B₄C (Cmc2₁)
functional: r2SCAN
magnetization M: 0.00 μB per atom

VTlH (Pmmn)
functional: r2SCAN
ΔEf: -0.12 eV atom⁻¹

Rb₂SCl₄ (I4/mmm), (112) surface
functional: r2SCAN+rVV10
surface energy γ: 0.19 J/m²

AlV₂O₄ (P2₁2₁2₁)
functional: r2SCAN+U
density: 4.33 g/cc
E_hull (compound itself excluded from the hull): 88 meV per atom